Relaxed structures from a DFT study of Be on Ga's site in InGaAs2 (P-4m2); In and Ga in alternate (001) planes (the real alloy is mostly random)

They can include metastable forms, forms that only their symmetry keeps from distorting, and reference structures, such as a clean host or a free molecule. Many lattices were held, and may come from another functional. Learned potentials proposed many of the starting structures, and made any amorphous part.

A supercell with the defect (32 As, 1 Be, 15 Ga and 16 In atoms, charge -1), relaxed in r2SCAN:
64
Lattice="8.306 -8.306 0 8.306 8.306 0 0 0 11.8449" pbc="T T T"
In 8.306 -8.235 0.041
In 8.311 -4.182 0.04
In 4.156 -4.131 0.01
In 8.304 0.011 0.007
In 12.46 0.013 0.007
In 4.153 0.073 0.041
In 4.146 4.125 0.04
In 8.303 4.173 0.01
As 4.149 -2.051 1.6
As 8.309 -2.072 1.601
As 12.455 -2.07 1.601
As 8.291 2.088 1.605
As 12.473 2.089 1.605
As 8.31 6.253 1.599
As 8.422 -6.208 1.691
As 4.035 2.099 1.69
Ga 6.284 -6.238 2.94
Be 2.076 2.046 2.942
Ga 6.173 2.068 2.939
Ga 10.382 -2.153 2.988
Ga 6.228 -2.086 2.961
Ga 2.076 -2.024 2.993
Ga 10.382 2.067 2.964
Ga 6.231 6.22 2.96
As 10.382 -4.308 4.222
As 2.076 0.119 4.242
As 6.233 -4.165 4.325
As 6.222 -0.007 4.323
As 10.382 -0.031 4.314
As 14.541 -0.008 4.323
As 6.225 4.141 4.325
As 10.382 4.159 4.318
In 8.357 -4.152 5.878
In 12.407 -4.154 5.877
In 4.153 -4.136 5.921
In 0.045 0.019 5.886
In 4.106 0.019 5.886
In 8.304 0.009 5.917
In 12.459 0.006 5.918
In 8.305 4.171 5.922
As 8.309 -6.22 7.51
As 4.149 -2.055 7.515
As 8.309 -2.085 7.505
As 12.455 -2.087 7.506
As 4.15 2.086 7.51
As 8.305 2.086 7.519
As 12.46 2.084 7.518
As 8.31 6.252 7.515
Ga 6.236 -6.237 8.882
Ga 2.076 -2.073 8.892
Ga 6.232 -2.084 8.882
Ga 10.382 -2.096 8.881
Ga 2.076 2.066 8.885
Ga 6.223 2.069 8.882
Ga 10.382 2.067 8.885
Ga 6.226 6.221 8.882
As 10.382 -0.014 10.246
As 10.383 4.146 10.25
As 6.238 -4.164 10.255
As 10.382 -4.166 10.258
As 2.076 -0.002 10.267
As 6.22 -0.006 10.254
As 14.545 -0.006 10.253
As 6.22 4.142 10.256

A supercell with the defect (32 As, 1 Be, 15 Ga and 16 In atoms, charge -1), relaxed in HSE06:
64
Lattice="8.306 -8.306 0 8.306 8.306 0 0 0 11.8449" pbc="T T T"
In 8.308 -8.238 0.044
In 8.314 -4.185 0.041
In 4.155 -4.134 0.01
In 8.303 0.012 0.006
In 12.461 0.011 0.006
In 4.15 0.067 0.043
In 4.145 4.119 0.039
In 8.304 4.173 0.01
As 4.148 -2.055 1.598
As 8.31 -2.071 1.595
As 12.455 -2.073 1.595
As 8.29 2.088 1.601
As 12.474 2.087 1.601
As 8.31 6.252 1.599
As 8.428 -6.21 1.69
As 4.029 2.095 1.689
Ga 6.286 -6.238 2.939
Be 2.076 2.046 2.942
Ga 6.172 2.068 2.939
Ga 10.382 -2.154 2.986
Ga 6.229 -2.086 2.96
Ga 2.076 -2.024 2.997
Ga 10.382 2.068 2.964
Ga 6.229 6.219 2.961
As 10.383 -4.31 4.222
As 2.076 0.126 4.243
As 6.234 -4.165 4.329
As 6.223 -0.007 4.327
As 10.383 -0.03 4.318
As 14.541 -0.006 4.327
As 6.223 4.141 4.33
As 10.382 4.16 4.326
In 8.36 -4.155 5.875
In 12.404 -4.153 5.877
In 4.155 -4.134 5.922
In 0.046 0.021 5.883
In 4.107 0.022 5.884
In 8.305 0.006 5.916
In 12.46 0.009 5.918
In 8.302 4.169 5.923
As 8.308 -6.22 7.506
As 4.149 -2.052 7.51
As 8.309 -2.086 7.5
As 12.455 -2.084 7.501
As 4.151 2.088 7.507
As 8.305 2.084 7.515
As 12.46 2.087 7.515
As 8.309 6.253 7.51
Ga 6.236 -6.236 8.883
Ga 2.076 -2.073 8.89
Ga 6.232 -2.085 8.882
Ga 10.382 -2.094 8.881
Ga 2.076 2.066 8.884
Ga 6.223 2.069 8.883
Ga 10.382 2.068 8.884
Ga 6.226 6.222 8.882
As 6.239 -4.163 10.262
As 10.382 -4.165 10.26
As 2.076 -0.002 10.27
As 6.218 -0.006 10.259
As 10.382 -0.012 10.25
As 14.547 -0.005 10.259
As 6.22 4.143 10.261
As 10.382 4.147 10.253

A supercell with the defect (32 As, 1 Be, 15 Ga and 16 In atoms, charge -1), relaxed in PBEsol:
64
Lattice="8.306 -8.306 0 8.306 8.306 0 0 0 11.8449" pbc="T T T"
In 8.305 -8.23 0.042
In 8.312 -4.181 0.04
In 4.155 -4.128 0.011
In 8.304 0.015 0.007
In 12.46 0.014 0.007
In 4.153 0.076 0.041
In 4.145 4.125 0.04
In 8.303 4.178 0.011
As 8.31 -2.069 1.6
As 12.454 -2.069 1.601
As 4.147 -2.047 1.601
As 8.29 2.092 1.605
As 12.474 2.091 1.605
As 8.311 6.259 1.601
As 8.431 -6.204 1.696
As 4.028 2.102 1.696
Ga 6.286 -6.242 2.94
Be 2.076 2.034 2.933
Ga 6.172 2.064 2.94
Ga 10.382 -2.163 2.987
Ga 6.228 -2.09 2.96
Ga 2.076 -2.026 2.997
Ga 10.382 2.064 2.964
Ga 6.23 6.215 2.96
As 10.382 -4.328 4.211
As 2.076 0.128 4.237
As 6.235 -4.168 4.327
As 6.222 -0.01 4.324
As 10.383 -0.036 4.311
As 14.541 -0.01 4.324
As 6.224 4.138 4.327
As 10.382 4.159 4.32
In 8.361 -4.153 5.874
In 12.403 -4.152 5.873
In 4.154 -4.133 5.923
In 0.046 0.024 5.883
In 4.106 0.024 5.884
In 8.307 0.012 5.917
In 12.458 0.01 5.917
In 8.305 4.173 5.923
As 8.308 -6.217 7.51
As 8.31 -2.085 7.501
As 12.454 -2.085 7.502
As 4.149 -2.049 7.514
As 4.15 2.09 7.51
As 8.305 2.088 7.519
As 12.46 2.087 7.519
As 8.31 6.257 7.514
Ga 2.076 -2.074 8.892
Ga 6.233 -2.086 8.88
Ga 10.382 -2.097 8.879
Ga 2.076 2.063 8.884
Ga 6.223 2.068 8.883
Ga 10.382 2.066 8.885
Ga 14.541 2.067 8.883
Ga 6.225 6.219 8.88
As 10.382 -0.015 10.247
As 6.238 -4.165 10.257
As 10.382 -4.167 10.258
As 2.076 -0.003 10.27
As 6.22 -0.008 10.255
As 14.545 -0.008 10.255
As 6.219 4.141 10.258
As 10.382 4.145 10.25

A supercell with the defect (32 As, 1 Be, 15 Ga and 16 In atoms, charge -1), relaxed in RPBE:
64
Lattice="8.306 -8.306 0 8.306 8.306 0 0 0 11.8449" pbc="T T T"
In 8.305 -8.226 0.043
In 8.314 -4.184 0.043
In 4.156 -4.125 0.012
In 8.305 0.016 0.007
In 12.459 0.017 0.007
In 4.152 0.082 0.042
In 4.143 4.124 0.043
In 8.304 4.179 0.011
As 8.31 -2.069 1.601
As 12.454 -2.068 1.601
As 4.147 -2.044 1.602
As 8.287 2.092 1.607
As 12.477 2.093 1.606
As 8.312 6.26 1.602
As 8.447 -6.205 1.705
As 4.01 2.103 1.705
Ga 6.293 -6.244 2.938
Be 2.075 2.028 2.935
Ga 6.164 2.062 2.938
Ga 10.382 -2.173 2.989
Ga 6.227 -2.09 2.96
Ga 2.076 -2.023 3
Ga 10.382 2.063 2.964
Ga 6.231 6.215 2.96
As 10.383 -4.349 4.198
As 2.076 0.136 4.231
As 6.235 -4.17 4.325
As 6.223 -0.01 4.324
As 10.382 -0.041 4.309
As 14.541 -0.011 4.324
As 6.223 4.136 4.325
As 10.383 4.158 4.319
In 8.368 -4.151 5.868
In 12.398 -4.153 5.87
In 4.156 -4.13 5.924
In 0.048 0.028 5.883
In 4.104 0.027 5.883
In 8.307 0.015 5.917
In 12.457 0.013 5.917
In 8.304 4.176 5.923
As 8.307 -6.213 7.51
As 8.311 -2.085 7.499
As 12.453 -2.086 7.5
As 4.149 -2.047 7.515
As 4.152 2.091 7.512
As 8.306 2.09 7.52
As 12.46 2.089 7.519
As 8.309 6.26 7.514
Ga 2.076 -2.075 8.891
Ga 6.234 -2.088 8.88
Ga 10.382 -2.097 8.879
Ga 2.076 2.063 8.884
Ga 6.224 2.067 8.884
Ga 10.383 2.066 8.886
Ga 14.541 2.067 8.883
Ga 6.224 6.218 8.88
As 10.382 -0.016 10.244
As 10.383 4.145 10.25
As 6.24 -4.166 10.258
As 10.382 -4.167 10.256
As 2.075 -0.004 10.268
As 6.219 -0.009 10.255
As 14.545 -0.009 10.254
As 6.218 4.14 10.258
